Computed values

| Compound | Symmetry | Case | Functional | Remark | E_vac − E_CBM [eV] |
|---|---|---|---|---|---|
| ordered In₀.₅Ga₀.₅Se₀.₅Te₀.₅ | - | two-dimensional (2D) nanosheet | r2SCAN | doubtful | 4.4 |
| RbAuS2 | Cmcm | (100) surface, 14.2 Å film | mBEEF | - | 3.8 |
| monoclinic LiFeAl₂O₆(010) slab | C2/m, no. 12 | film thickness 16.8 Å | HISS | not the ground state | 4.9 |
| ordered Hf₀.₆Zr₀.₂Ti₀.₂Se₂ | - | two-dimensional (2D) nanosheet | optPBE-vdW | - | 5.4 |
| rhombohedral CdInAsS(11-20) slab | R3m, no. 160 | film thickness 12.7 Å | r²SCAN+SOC | - | 4.2 |
| trigonal Sr₂CN₂F₂(10-11) slab | P-3m1, no. 164 | film thickness 9.6 Å | r2SCAN | - | 0.9 |
| tetragonal CsAgCl₂(001) slab | - | film thickness 9.7 Å | HSE06 | - | 2.2 |
| RbKCdO2 | I4mm | (110) surface, 8.5 Å film | SOGGA | - | 2.2 |
| ZrS3 | P21/m | sheet, 2 layers | r²SCAN+D3(BJ) | - | 4.8 |
| trigonal ordered InP₀.₇₅As₀.₂₅(11-20) slab | P3m1, no. 156 | film thickness 10.5 Å | SOGGA | - | 4.0 |
| tetragonal ordered SnS₀.₂Se₀.₈(100) slab | I4/mmm, no. 139 | film thickness 8.4 Å | HSE06 | - | 3.7 |
| triclinic NaSO₄(001) slab | P-1, no. 2 | film thickness 17.3 Å | HISS | - | 1.5 |
| ordered Mg₀.₂₅Zn₀.₇₅Te | - | (11-20)-cut slab, ~11 Å thick, outermost Te replaced by O | r2SCAN | - | 3.1 |
| trigonal ZrSn₂Se₆ | P-31m, no. 162 | two-dimensional (2D) nanosheet, 2-layer | r²SCAN+D3(BJ) | - | 5.7 |
| Na3Bi | P-3c1 | (10-10) surface, 13.5 Å film | HSE06 | - | 3.4 |
| monoclinic ordered W₀.₅Mo₀.₅SeTe | Cm, no. 8 | two-dimensional (2D) nanosheet, 1 ML | rVV10 | - | 4.0 |